Calculated properties

Crystal & Space group & System & Method & Remark & Surface energy γ [J m-2] \\
\hline
NaAg2Cl3 (001) surface & I4/mmm & 16.4 Å film & MACE-MPA-0 (machine-learned potential) & - & 0.12 \\
Pd3Ni & I4/mmm & (100) surface, 5.7 Å film & HSE03 & doubtful: it includes the strain energy of another functional's geometry & 1.27 \\
gamma′-TaCo3 (311) surface & - & 5.4 Å film & hybrid DFT (HSE06) & doubtful: it includes the strain energy of another functional's geometry & 1.68 \\
Nb2Si (101) surface & I4/mcm & 7.8 Å film & r2SCAN+SOC & doubtful: it includes the strain energy of another functional's geometry & 2.50 \\
MgZn2O3 (10-10) surface & P-3m1 & 5.2 Å film & MACE-MPA-0 (machine-learned potential) & - & 1.91 \\
CdHg2S3 (100) surface & Imm2 & 12.4 Å film & vdW-DF3-opt2 & doubtful: it includes the strain energy of another functional's geometry & 0.39 \\
CoCuInBi (110) surface & Pmc2_1 & 12.9 Å film & WC & doubtful: it includes the strain energy of another functional's geometry & 1.04 \\
Cd2Zn3STe4 (11-20) surface & R3m & 6.5 Å film & DFT (r2SCAN) & - & 0.24 \\
CaAl2Si2-type BaMg2As2 (11-20) surface & - & 8.9 Å film & DFT (r2SCAN) & - & 0.74 \\
Mo4C3 (11-20) surface & R3m & 6.0 Å film & HSE12 & doubtful: it includes the strain energy of another functional's geometry & 2.71 \\
Rb3CrH6 (110) surface & Fm-3m & 6.2 Å film & DFT (r2SCAN) & - & 0.31 \\
Pb2AuI7 (100) surface & P-1 & 12.9 Å film & PBEsol+D3(BJ) & doubtful: it includes the strain energy of another functional's geometry & 0.34 \\
Sc3Hf2NbN6 (010) surface & C2/m & 9.4 Å film & SevenNet-l3i5 (machine-learned potential) & - & 2.28 \\
Sn2NiF6 & P-3 & (10-10) surface, 15.2 Å film & SevenNet-0 (machine-learned potential) & - & 0.14 \\
Ni6Cu3Sn2Sb (10-10) surface & P-3m1 & 3.6 Å film & r2SCAN+rVV10 & - & 1.84 \\
MgAg2SiSSe3 (010) surface & Cm & 16.2 Å film & hybrid DFT (HSE06) & - & 0.38 \\
V2RhC & R3m & (11-20) surface, 4.3 Å film & DFT (r2SCAN) & - & 2.93 \\
FeCo3Pd2 (10-10) surface & P-3m1 & 9.0 Å film & EAM (force field) & - & 1.81 \\
Hf2In4Ga & P4/mbm & (100) surface, 10.0 Å film & DFT (r2SCAN) & - & 1.36 \\
CdNiF4 (100) surface & Cmmm & 10.4 Å film & PBEsol+U & doubtful: it includes the strain energy of another functional's geometry & 0.64 \\
CoNi2B (110) surface & Cmcm & 12.9 Å film & MACE-MPA-0 (machine-learned potential) & - & 2.69 \\
Y3IrNi2Al3 (10-10) surface & P-62m & 6.0 Å film & BLYP & doubtful: it includes the strain energy of another functional's geometry & 1.23 \\
Nb4W3 & Cm & (010) surface, 8.0 Å film & DFT (PBEsol) & - & 3.38 \\
NbMoCr2C2 (110) surface & P4mm & 8.6 Å film & DFT (r2SCAN) & - & 1.85 \\